DFT results

At the r2SCAN+rVV10 level, Sn4SrSe8 (R-3m, No. 166) shows a real permittivity ε′ at 633 nm of 8.9 and an imaginary relative permittivity (2nk) at 633 nm of 1.5. At the DFT-r2SCAN level, LaMg5Ag4 (P4/mmm) shows a real permittivity ε′ at 633 nm of -18 and an imaginary relative permittivity (2nk) at 633 nm of 18. According to DFT-r2SCAN, MgLaSi (C2/m, No. 12) has a real permittivity ε′ at 633 nm of 3.7 and an imaginary relative permittivity (2nk) at 633 nm of 20. At the DFT-r2SCAN level, AlAu2Mg (P63/mmc, No. 194) shows a real permittivity ε′ at 633 nm of -3.0 and an imaginary relative permittivity (2nk) at 633 nm of 21.